DFT results

Sr8Bi4OF2 (I4/mmm, No. 139), Sn atom occupying a Bi lattice site (14-fold site), site fraction 1/8 / r2SCAN+D3(BJ) (remark: doubtful: the moment doesn't fit the electron count, so bands are partly filled on this k-mesh) / calculated widest DOS gap near the Fermi level EF: 0.791 eV / calculated occupied-unoccupied gap: 0.000 eV
Ga3NAsSb(100) surface (Imm2, No. 44), 5.6-Å-thick slab / DFT (LDA) / WF: 4.79 eV
Sr2Ir4AlGe3 (P-4m2, No. 115) / HSE03 / DOS within ~0.4 eV of EF: 0.363 states/eV per atom
Mg3CdSn2O8 (C2/m, No. 12) / DSH / calculated widest DOS gap near the Fermi level EF: 4.640 eV / calculated occupied-unoccupied gap: 4.640 eV
CaY2Cu(110) surface (P4/mmm, No. 123), 12.4-Å-thick slab / HSEsol+SOC / calculated Eg: 0.00 eV
Sr-åkermanite (Sr2MgSi2O7) (P-421m), Lu substituting for Sr, 1 in 8 / PET-OMat-S (machine-learned potential) / ΔE_sub: 0.26 eV
Tl3Cd2I7 (Pbam) / DFT (LDA) / calculated Eg: 1.40 eV
Sc3SeS2(001) surface (Immm, No. 71), 22.2-Å-thick slab / DFT-r2SCAN / WF: 2.96 eV